DFT results

Q: What does LDA give for TaNb2CN2 (space group #5) (ε_biax = +3.6% in the (100) plane, all other strains zero)?
A: The computed band gap Eg is 0.00 eV.

Task: estimate the MACE-MPA-0 (machine-learned potential) result for ordered Sc0.8Al0.2N (space group #166).
Answer: V/N 10.9 A^3/atom